- ordered In0.125Al0.875N (Cm), Pt interstitial (Pt_{i}), an ordered alloy: r²SCAN with HSE06 band edges (remark: a further charge may be stable; a lower state may be missing) maximum stable charge state, q_max 4 e, lowest stable charge state q 0.00 e
- ordered In0.5Al0.5P (P-4m2), C interstitial (C_{i}): DD-RSH-CAM (remark: a lower state may be missing; a charge may not be stable; this method missed its lab check) maximum stable charge state, q_max 2 e, lowest stable charge state q -2 e
- Al2SbAs (P-4m2), Cr on Al's site, an ordered alloy: HSE06 hybrid DFT (remark: this method missed its lab check) maximum stable charge state, q_max 0.00 e, lowest stable charge state q -1 e
- ordered Mg0.5Zn0.5O (Pmc21), Ga incorporated on the Zn sublattice (GaZn), an ordered alloy: HSE06 hybrid DFT (remark: this method missed its lab check) maximum stable charge state, q_max 1 e, lowest stable charge state q 0.00 e
- galena (lead(II) sulfide), In incorporated on the Pb sublattice (InPb): HSE06 hybrid DFT (remark: a charge may not be stable; a further charge may be stable; this method missed its lab check) maximum stable charge state, q_max 1 e, lowest stable charge state q -1 e
- ordered Ga0.125Al0.875N (Cm), Ca incorporated on the Ga sublattice (CaGa), an ordered alloy: HSE06 hybrid DFT (remark: a lower state may be missing; a further charge may be stable; not checked against measurements) maximum stable charge state, q_max 1 e, lowest stable charge state q -1 e
- sphalerite (zinc sulphide), Co interstitial (Co_{i}): DD-RSH-CAM (remark: a lower state may be missing; a further charge may be stable; this method missed its lab check) maximum stable charge state, q_max 2 e, lowest stable charge state q 0.00 e
- rhombohedral yttrium oxyfluoride, Ni incorporated on the Y sublattice (NiY): r²SCAN with HSE06 band edges (remark: a further charge may be stable; the carriers may be the host's own; a charge may not be stable; this method missed its lab check) maximum stable charge state, q_max 2 e, lowest stable charge state q -3 e
- orthorhombic antimony triselenide, F interstitial (F_{i}): HSE06 hybrid DFT (remark: a lower state may be missing; this method missed its lab check) maximum stable charge state, q_max 1 e, lowest stable charge state q -1 e
- silicon carbodiimide nitride (Si2CN4) (Aea2), Ta interstitial (Ta_{i}): r²SCAN with HSE06 band edges (remark: a lower state may be missing; a charge may not be stable; a further charge may be stable; the carriers may be the host's own) maximum stable charge state, q_max 4 e
- gallium antimonide (GaSb), Re incorporated on the Ga sublattice (ReGa): r²SCAN+rVV10 with HSE06 band edges (remark: a charge may not be stable) maximum stable charge state, q_max 0.00 e, lowest stable charge state q -1 e
- BiSbTe3 (P2/m), Br incorporated on the Te sublattice (BrTe), an ordered alloy, on the 1e site with 2 Sb + 4 Bi neighbours at a mean 3.23 Å: HSE06 hybrid DFT (remark: a further charge may be stable; this method missed its lab check) maximum stable charge state, q_max 1 e, lowest stable charge state q 0.00 e
- t-zirconium dioxide, Y incorporated on the Zr sublattice (YZr): HSE06 hybrid DFT (remark: not checked against measurements) maximum stable charge state, q_max 1 e, lowest stable charge state q -1 e
- zircon (ZrSiO4), La incorporated on the Zr sublattice (LaZr): DD-RSH-CAM (remark: a lower state may be missing; a further charge may be stable; this method missed its lab check) maximum stable charge state, q_max 1 e, lowest stable charge state q -1 e
- zinc-blende CdS (F-43m), interstitial Fe: r²SCAN with HSE06 band edges (remark: a lower state may be missing; a further charge may be stable) maximum stable charge state, q_max 3 e, lowest stable charge state q 0.00 e
- ordered GeSe0.75S0.25 (P-1), Sc incorporated on the Ge sublattice (ScGe), an ordered alloy, on the 2i site with 1 S + 2 Se neighbours at a mean 2.53 Å: DD-RSH-CAM (remark: a further charge may be stable; this method missed its lab check) maximum stable charge state, q_max 1 e, lowest stable charge state q 0.00 e
- ordered Hf0.5Zr0.5O2 (P21), Sc incorporated on the Zr sublattice (ScZr), an ordered alloy: HSE06 hybrid DFT (remark: not checked against measurements) maximum stable charge state, q_max 1 e, lowest stable charge state q -1 e
- ordered AlSb0.125As0.875 (F-43m), Zr incorporated on the Al sublattice (ZrAl), an ordered alloy, on the 16e site with 4 As neighbours at a mean 2.48 Å: r²SCAN with HSE06 band edges (remark: a further charge may be stable; this method missed its lab check) maximum stable charge state, q_max 1 e, lowest stable charge state q 0.00 e
- cubic SrTiO3 (Pm-3m), interstitial Cr: DD-RSH-CAM (remark: a lower state may be missing; a further charge may be stable; this method missed its lab check) maximum stable charge state, q_max 5 e, lowest stable charge state q 0.00 e
- ordered Mg0.5Zn0.5Se (P-4m2), Ge incorporated on the Mg sublattice (GeMg), an ordered alloy: DD-RSH-CAM (remark: a further charge may be stable) maximum stable charge state, q_max 2 e, lowest stable charge state q 0.00 e
- ordered Mg0.25Zn0.75Se (P-43m), Ta incorporated on the Zn sublattice (TaZn), an ordered alloy: r²SCAN with HSE06 band edges (remark: a further charge may be stable) maximum stable charge state, q_max 3 e, lowest stable charge state q 0.00 e
- cubic boron arsenide (F-43m), Pt interstitial (Pt_{i}): DD-RSH-CAM (remark: a lower state may be missing; a further charge may be stable; this method missed its lab check) maximum stable charge state, q_max 1 e, lowest stable charge state q 0.00 e
- cubic yttria, Fe incorporated on the Y sublattice (FeY), on the 8a site with 6 O neighbours at a mean 2.28 Å: r²SCAN with HSE06 band edges (remark: this method missed its lab check) maximum stable charge state, q_max 2 e
- ordered AlSb0.75As0.25 (P-43m), Rh incorporated on the Al sublattice (RhAl), an ordered alloy: HSE06 hybrid DFT (remark: a lower state may be missing) maximum stable charge state, q_max 1 e
- ferroelectric LiTaO3 (R3c), Na on Ta's site: r²SCAN with HSE06 band edges (remark: a further charge may be stable) maximum stable charge state, q_max 0.00 e, lowest stable charge state q -4 e
- magnesium aluminum oxide spinel (Fd-3m), Li interstitial (Li_{i}): DD-RSH-CAM (remark: a lower state may be missing; this method missed its lab check) maximum stable charge state, q_max 1 e, lowest stable charge state q 0.00 e
- cadmium telluride (CdTe), As incorporated on the Te sublattice (AsTe): HSE06 hybrid DFT (remark: a further charge may be stable; not checked against measurements) maximum stable charge state, q_max 0.00 e, lowest stable charge state q -1 e
- luzonite Ga0.75Al0.25As, K incorporated on the Ga sublattice (KGa), an ordered alloy: DD-RSH-CAM maximum stable charge state, q_max 1 e, lowest stable charge state q -2 e
- ordered Mg0.125Zn0.875Se (F-43m), Mo incorporated on the Mg sublattice (MoMg), an ordered alloy: DD-RSH-CAM maximum stable charge state, q_max 2 e, lowest stable charge state q -1 e
- tetragonal PbTiO3 (P4mm), vanadium (V, which isn't a vacancy) on Pb's site: HSE06 hybrid DFT (remark: this method missed its lab check) maximum stable charge state, q_max 3 e, lowest stable charge state q -1 e
- α-aluminium fluoride (R-3c), C incorporated on the F sublattice (CF): HSE06 hybrid DFT maximum stable charge state, q_max 5 e
- hexagonal germania, Pt interstitial (Pt_{i}): r²SCAN with HSE06 band edges (remark: a lower state may be missing; a further charge may be stable) maximum stable charge state, q_max 3 e, lowest stable charge state q 0.00 e